Calculated properties

Q: What does TASK give for an S vacancy with added F near the interface of amorphous HfO2 on monolayer WS2 (1.5 Å into the monolayer WS2 from interface 1) (remark: one site in one model; shallow levels aren't counted)?
A: The stable defect charge at E_F = E_V of 1L-WS2 is 1 e and the thermodynamically stable charge state q at E_F = E_c of monolayer WS2 is 0.00 e.